Task: estimate the HSE06, on the structure from r²SCAN+rVV10, of the electrons alone, at long wavelengths result for monoclinic Sn₂WO₅ (tin tungsten oxide) (P2₁/c, #14).
Answer: birefringence in HSE06 0.237 and refractive index in HSE06 2.253

Task: estimate the r2SCAN result for orthorhombic CoRu₃ intermetallic (Cmmm, #65).
Answer: formation energy 0.25 eV per atom